Computed values

We ran r2SCAN+rVV10 on a surface N atom (bonded to Si, and to Mo of the adsorbate; 0.6 Å below the adsorbate-free surface's top heavy atom) beside reacted MoF6 (split into F5Mo (on N) and F (on Si)) on amorphous Si<sub>3</sub>N<sub>4</sub> bearing 4.3 NH<sub>2</sub> groups and 4.3 NH groups per square nanometer (0.86 nm⁻² coverage) (remark: one small patch, and a learned potential made the glass; the surface is metastable, as it has a lower form; other products may be lower) and found that its N-Si bond distance is 1.72 Å and its r(N_surf–Mo_ads) is 1.77 Å.

We ran r2SCAN meta-GGA on N on O's site next to Si on In's site in bixbyite In2O3 (space group Ia-3) (charge 0, C1 symmetry) (remark: the structure may be metastable in r2SCAN) and found that its N–Si bond length at the defect is 1.723 Å, its average Si–O bond length over 3 bonds to the defect Si is 1.714 Å and its total spin magnetic moment is 0 μ_B.

When an N atom (bonded to 2 Si and Sn; one of 2 alike) of gaseous bis(bis(trimethylsilyl)amido)tin (Sn(hmds)2) (isolated molecule) is calculated with r2SCAN+rVV10, the N-Si bond distance is 1.74 Å and the N-Sn bond distance is 2.09 Å.

When a magnesium–nitrogen defect pair (Mg<sub>Si</sub>–N<sub>O</sub>) in low quartz (silicon dioxide) (charge state -1, C1 symmetry) is calculated with HSE06 at r2SCAN's lattice, the N–Si bond length at the defect is 1.756 Å.